{"formula": "HfZrO4", "sg": "Pc", "case": "Mg on Hf's site next to Y on Hf's site, polar orthorhombic phase, Hf and Zr in alternate (001) planes, charge 0, spin 1/2, about C1 symmetry, nucleus: O with 2 Zr at 2.03 to 2.06 Å and 1 Y at 2.25 Å, 2.66 Å from the atom with the most spin", "xc": "HSE06", "remark": "a lower, rearranged state exists", "p-orbital spin population in the atom's PAW sphere [electrons]": 0.023}
{"formula": "sapphire (Al2O3)", "case": "substitutional Os on the Al site, charge -2, spin 1/2, about C1 symmetry, nucleus: O with 4 Al at 1.84 to 2.05 Å, 4.78 Å from the atom with the most spin", "xc": "HSE06", "remark": "this charge is never the stable one", "p-orbital spin population in the atom's PAW sphere [electrons]": 0.005}
{"formula": "monoclinic HfO2", "sg": "P21/c", "case": "Mg on Hf's site next to Y on Hf's site, charge 0, spin 1/2, about C1 symmetry, nucleus: O with 3 Hf at 2.05 to 2.14 Å, 3.28 Å from the atom with the most spin", "xc": "HSE06", "p-orbital spin population in the atom's PAW sphere [electrons]": 0.065}
{"formula": "2H-AlN", "case": "substitutional Zn on the Al site, charge +1, spin 1, about Cs symmetry, nucleus: N with 3 Al at 1.91 Å and 1 Zn at 2.15 Å, with the most spin, mean of 2 alike", "xc": "HSE06", "p-orbital spin population in the atom's PAW sphere [electrons]": 0.382}
{"formula": "monoclinic ZrO2", "sg": "P21/c", "case": "substitutional Se on the O site, charge +1, spin 1/2, on the O site with 3 Zr at a mean 2.09 Å, about C1 symmetry, nucleus: O with 3 Zr at 2.06 to 2.27 Å, 2.42 Å from the atom with the most spin", "xc": "HSE06", "remark": "this charge is never the stable one", "p-orbital spin population in the atom's PAW sphere [electrons]": 0.191}
{"formula": "hexagonal La2O3", "sg": "P-3m1", "case": "substitutional Zr on the La site, charge 0, spin 1/2, about Cs symmetry, nucleus: O with 1 Zr at 2.17 Å and 3 La at 2.47 to 2.59 Å, 2.17 Å from the atom with the most spin", "xc": "HSE06", "remark": "this charge is never the stable one", "p-orbital spin population in the atom's PAW sphere [electrons]": 0.004}
{"formula": "bixbyite Y2O3", "case": "complex formed by substitutional Ge on the Y site and the Y vacancy, charge -1, spin 1/2, on the Y site with 6 O at a mean 2.28 Å and the Y site with 6 O at a mean 2.28 Å, about C1 symmetry, nucleus: O with 2 Y at 2.21 to 2.22 Å, with the most spin", "xc": "HSE06", "remark": "this charge is never the stable one", "p-orbital spin population in the atom's PAW sphere [electrons]": 0.702}
{"formula": "HfSiO4", "sg": "I41/amd", "case": "Si on Hf's site next to a vacancy of O, charge -1, spin 1/2, about C1 symmetry, nucleus: O with 1 Si at 1.60 Å and 1 Hf at 2.06 Å, 2.42 Å from the atom with the most spin", "xc": "HSE06", "p-orbital spin population in the atom's PAW sphere [electrons]": 0.022}